{"formula": "complex of Cl with a Ge dangling bond (three Ge neighbors) in the vicinity of the Ge(001)/GeO₂ interface", "case": "1.5 Å deep in Ge, measured from interface 2", "xc": "HISS", "remark": "one site in one model; shallow levels aren't counted; a lower structure may be missing", "q for all EF within the Ge band gap [e]": 0.00}
{"formula": "oxygen vacancy near the interface of germanium (001) with HfO₂", "case": "1.2 Å into the amorphous HfO2 from interface 1, the upper (001) face of Ge against HfO2, at a site bonded to 1 Ge + 1 Hf", "xc": "TASK", "remark": "one site in one model; shallow levels aren't counted; includes a wider rearrangement of the stack; the defect moves or rebonds away from this site; a lower structure may be missing", "q for all EF within the Ge band gap [e]": 2}
{"formula": "complex of F with a Ge dangling bond (three Ge neighbors) in the vicinity of the Ge(001)/SiO₂ interface", "case": "1.0 Å deep in Ge, measured from interface 2", "xc": "HISS", "remark": "one site in one model; shallow levels aren't counted; a lower structure may be missing", "q for all EF within the Ge band gap [e]": 0.00}